DFT results

Crystal	Space group	System	Method	Remark	Result
ZrPtIn5	P4/mmm	iron on the platinum site, 1 out of 4	r2SCAN+rVV10	doubtful	net spin moment of the cell 1.623 μB
Y4Zr3O12	P-1	hydrogen on the oxygen site (site 1 of 6), 1 out of 24	r2SCAN	-	net spin moment of the cell 1 μB; largest spin moment on one atom 0.194 μB